DFT results

## WRe2Ni2Os [P21/m]
r2SCAN results
bulk modulus: 333 GPa

## Hg2CdO3 [Cmcm]
r2SCAN+rVV10 results
bulk modulus: 57 GPa